At the rev-vdW-DF2 level, trigonal ordered GaTe0.5Se0.5 (#156) shows a mean electron effective mass of 0.10 electron masses.